Q: What does a mean-field microkinetic model on RPBE//rev-vdW-DF2 (worse than guessing on published processes) give for thermal ALD of Rh on Rh(100) using Rh(CH$_2$CHCH$_2$)$_3$ and H$_2$O (doses: 10 Pa for 2 s then 100 Pa for 10 s, with 5 s purges) (remark: this model missed its lab check; the precursor already loosens a ligand as it lands; the model has no sink for the precursor's carbon, so any that stays limits growth; saturation is unsure, as dense layers rebuild the surface; no growth of Rh, with solid C favoured; that may be false, as this functional puts deposition too far uphill)?
A: The net Rh atom uptake per ALD cycle at 100 °C is 0.00 atoms/nm² and the net Rh atom uptake per ALD cycle at 200 °C is 0.0084 atoms/nm².